Q: What does PBEsol ΔSCF on r²SCAN+rVV10 geometries give for a C atom (in C12H31MoN4; bonded to N and 3 C; one of 2 alike) of reacted Mo(NtBu)2(NMe2)2 (turned into C12H31MoN4 (with H from the slab, on O)) on am-SiO2 with a surface OH concentration of 4.1 per nm² (0.34 nm⁻² coverage) (remark: not checked against measurements; one small patch, and a learned potential made the glass; the surface is metastable, as it has a lower form; other products may be lower)?
A: The core-level C 1s binding-energy shift (relative to C bonded to N and 3 C in gaseous Mo(NtBu)2(NMe2)2) is -0.01 eV.

Q: What does r²SCAN give for He bound to the Al vacancy in CuAl2 (I4/mcm, No. 140) (He coordinated by 9 Al and 4 Cu)?
A: The d_min(He-Al) is 2.51 Å, the d_min(He-Cu) is 2.80 Å and the He–vacancy distance (vacancy on the nearest ideal Al site) is 0.50 Å.

Task: estimate the r²SCAN result for (La, Mo)-codoped t-HfO2 (P42/nmc) with dopants on 12.5% and 6.25% of cation sites, respectively (0 GPa, Hf26La4Mo2O64 quasirandom supercell, single configuration) (remark: not checked against measurements; the tetragonal cell is distorted, and is tetragonal only on average).
Answer: short lattice constant of the pseudocubic cell 5.144 Å, intermediate pseudocubic lattice parameter 5.145 Å and longest pseudocubic lattice constant 5.337 Å

Task: estimate the HSE06 result for La- and F-doped o-ZrO2 (Pca2₁), La on 12.5% of cation sites and F on 6.25% of anion sites (0 GPa, Zr28La4O60F4 quasirandom supercell, single configuration).
Answer: tr(ε^S)/3 (static, relative) 25.7, static dielectric constant for E ∥ a (long axis), clamped cell 21.9, clamped static relative permittivity along b 26.7 and ε_33^S (static, polar axis c) 28.5

Task: estimate the r²SCAN+rVV10 result for ClF3 on the fluorinated β-Ga2O3(010) surface carrying 2.9 terminal and 8.7 bridging F atoms per nm² (associative (non-dissociative) adsorption at 0.73 nm⁻²) (remark: the surface is metastable, as it has a lower form).
Answer: total Bader charge summed over the adsorbate atoms, net of nuclear charge 0.00 e and vacuum level shift upon adsorption -0.39 eV

Q: What does r²SCAN give for an O atom (bonded to 2 Ga and 1 Zn; 2.99 Å from the defect) at interstitial H (charge -1; as a hydroxyl; nearest metals Ga at 2.4 Å, Zn at 2.5 Å, Ga at 2.5 Å, Zn at 2.7 Å and Zn at 2.8 Å) in amorphous phase of InGaZnO4 (3 K/ps quench) (remark: not checked against measurements; a learned potential made the glass; it may ionize in a larger cell; metals trap two of the electrons, and in HSE06 such forms are almost never as stable as charge +1; includes a lasting rearrangement of the glass; without the cell's charged background, about 0.2 eV higher per unit of positive charge; with the core hole its sign may differ)?
A: The O 1s binding energy shift in the initial-state approximation, relative to the O mean in the pristine film is -0.04 eV and the initial-state O 1s core-level shift (CLS) from the same atom's binding energy in the pristine structure is -0.08 eV.

Task: estimate the binary-encounter-Bethe (BEB) theory on Hartree-Fock orbitals with an ωB97M-V threshold result for gaseous Fe(CO)3(CNMe) (name: tricarbonyl(methyl isocyanide)iron) (remark: not checked against measurements; Hartree-Fock's electronic state may differ from DFT's; a ground state's spin is unsure).
Answer: total cross section for ionization by electron impact at 8 eV 0.263 Å², total cross section for ionization by electron impact at 10 eV 0.717 Å², total cross section for ionization by electron impact at 12 eV 1.15 Å², total cross section for ionization by electron impact at 15 eV 1.83 Å², total cross section for ionization by electron impact at 20 eV 4.17 Å² and total cross section for ionization by electron impact at 30 eV 9.16 Å²

Task: estimate the transition-state theory on r²SCAN+rVV10 result for acetylacetone (enol) adsorbed on amorphous WO3 with 4.1 OH per nm² (a model of tungsten's native oxide) (1.46 nm² cell) (remark: not checked against measurements; one patch of a glass that a learned potential made).
Answer: E_a(molecular desorption, 250 °C) in the Arrhenius rate law 0.98 eV, log10 of the prefactor of molecular desorption in s⁻¹ at 250 °C 18.7, base-10 logarithm of the rate constant for desorption of the intact molecule in s⁻¹ at 150 °C 7.0, base-10 logarithm of the rate constant for desorption of the intact molecule in s⁻¹ at 250 °C 9.2, base-10 logarithm of the rate constant for desorption of the intact molecule in s⁻¹ at 350 °C 10.7 and base-10 logarithm of the rate constant for desorption of the intact molecule in s⁻¹ at 450 °C 11.8

Task: estimate the r²SCAN+rVV10 on rescaled PBEsol geometries result for the step along [011] on the (100) surface of Rh (Fm-3m) (unreconstructed, one layer high, from the vicinal (3 -1 1) surface with terraces 4.0 Å wide) (remark: such dipoles came out smaller than the few measured ones).
Answer: step dipole per period along the edge (positive values lower the work function) 0.105 D

Q: What does CCSD(T)//ωB97X-D3(BJ) give for the IrBr2 + O⁻ channel of DEA to gaseous IrOBr2 (remark: not checked against measurements; some of this molecule's thresholds have a large triples correction)?
A: The 0 K thermochemical limit for the reaction is 2.96 eV.

Task: estimate the optB88-vdW//rev-vdW-DF2 result for the reaction CHC(O)O* → CO2* + CH* on Cu(111) (remark: not checked against measurements).
Answer: reaction energy for separately adsorbed reactants and products 0.00 eV

Task: estimate the PBEsol + harmonic transition-state theory on rescaled r²SCAN geometries and vibrations result for interstitial O diffusion in TiSi2 (Cmcm, No. 63) (along the fastest direction [001], p(O2) = 1 bar, assuming a dilute solution and no compound formation) (remark: not checked against measurements; reaching this path from the most stable site may cost more; beyond the dilute limit, so only a formal value).
Answer: log10 P (permeability in atoms/m/s, T = 100 °C) 17.4, log10 P (permeability in atoms/m/s, T = 400 °C) 17.5 and log10 P (permeability in atoms/m/s, T = 800 °C) 17.6

Q: What does HSE06 give for a Si atom (bonded to 1 O at 1.65 Å and 3 Si at 2.33 to 2.50 Å; 2.5 Å from the defect's centre; 2.4 Å into the Si from the interface) at interstitial H (charge -1; at the interface) in a stack of SiO2 film on the Si(001) substrate in model 2 (remark: one small model of the interface)?
A: The ground-state IAO charge of Si is 0.40 e.

Q: What does PBE0-D3(BJ)/SMD//B3LYP-D4 give for the aqueous cleavage of the Ga-O bond of Ga(OH)2(H2O)-OZn(OH)(H2O)2 (a cluster model of an oxide of In, Ga, Zn or Sn, such as IGZO or ITO) by oxalic acid (1 M etchant, 3 more waters treated explicitly, bond from the metal to the incoming group forms first) (remark: this method missed its lab check; the change with temperature is unreliable; rough, as its top isn't a saddle; the metal has fewer neighbors than in many solids, so may react far more easily than its film; the metal may hold too few waters; ωB97M-V's barriers on metals are below measured ones; forms with a further bridge, which can be much lower, were left out)?
A: The log10(k_Eyring/s⁻¹) per bond at 80 °C with 1 mol/L etchant is 7.5.

Task: estimate the rev-vdW-DF2//r²SCAN+rVV10 result for the etch step Cl2(g) → Cl (held as an anion, near the surface but with no covalent bond to it) + Cl (on 1 S) (Cl2 breaking its Cl-Cl bond) on monolayer MoS2 (simulation cell with a 1.40 nm² cross-section parallel to the surface) (remark: not checked against measurements; a lower path may exist).
Answer: E_a from the adsorbed state 1.24 eV, relative energy of the transition state, with the separated reactants as zero 0.97 eV, E_a,rev 0.21 eV and overall activation energy, taken as the largest climb from any state to a later one 1.24 eV

Q: What does PBE0-D3(BJ)/SMD//B3LYP-D4 give for OH⁻-induced splitting of Hf(OH)2F-OHf(OH)3 (HfO2 model cluster) at its Hf–O bond under aqueous conditions (reactants plus 3 explicit H2O, etchant conc. 1 M, hydrolysis route) (remark: this method missed its lab check; includes the metal's uptake of water; the metal may hold too few waters; forms with a further bridge, which can be much lower, were left out)?
A: The Gibbs free energy of the reactant complex relative to the separated reactants at 25 °C is -128.6 kJ/mol, the ΔG‡ (Hf–O cleavage, 25 °C, vs. separated reactants) is -77.7 kJ/mol and the Gibbs free energy change from the separated reactants to the product complex at 25 °C is -86.1 kJ/mol.